DFT results

crystal, space group, functional, permittivity at 633 nm (ε1), permittivity at 633 nm (ε2)
HfZr3As4, P3m1, r2SCAN meta-GGA, -2.9, 17
MgPd2As, Pnma, r2SCAN meta-GGA, 3.5, 14
Ba2PdCmO6, "Fm-3m, cubic", r2SCAN meta-GGA, 2.3, 2.1
InRu5Zr2Si2, "P4/mbm, tetragonal", r2SCAN meta-GGA, 13, 23
Y3Ag2Zn, P4/mmm, r2SCAN meta-GGA, -4.3, 11
hollandite Ir4KO8, "I4/m, tetragonal", r2SCAN meta-GGA, 1.1, 4.5
RhMg3Sr, "P21/m, monoclinic", r2SCAN meta-GGA, -9.6, 10
Ga2Au2Sr, "I4/mmm, tetragonal", r2SCAN meta-GGA, -15, 16